Simulation summary

TaPd [P4/nmm], Au substituting for Pd, 1 in 16
functional: GGA-PBEsol
energy of substitution: 0.5 eV

δ′-Ti$_{2}$N [I4$_{1}$/amd], substitutional Mo impurity at the Ti site, 1 in 20
functional: GGA-PBEsol
energy of substitution: 1.3 eV

C54-TiSi$_{2}$, substitutional Lu impurity at the Ti site, 1 in 12
functional: r2SCAN+SOC
energy of substitution: 1.5 eV

Ni$_{13}$Au$_{3}$ intermetallic [Amm2], substitutional Pt impurity at the Au site (next to 2 Au and 10 Ni), 1 in 6
functional: r²SCAN
remark: doubtful: it includes the strain energy of another functional's geometry
energy of substitution: -0.8 eV

calcium platinum germanide Ca$_{2}$PtGe$_{3}$ [P6/mmm], substitutional Ba impurity at the Ca site (next to 8 Ge and 4 Pt), 1 in 8
functional: GGA-PBEsol
energy of substitution: 0.4 eV

Y2AgZn3Ga4 [P-4m2], Cd substituting for Zn (4-fold site), 1 in 12
functional: HSE
energy of substitution: 0.3 eV

SrMg$_{5}$In$_{2}$ intermetallic [Immm], substitutional Al impurity at the In site, 1 in 6
functional: PET-OMat-S (machine-learned potential)
remark: doubtful: it relaxed to a cell whose proportions differ from the given one's by over 8%
energy of substitution: 0.4 eV

Au2CuIn2Sn [P-4m2], Pt substituting for Cu, 1 in 4
functional: r²SCAN
energy of substitution: -0.4 eV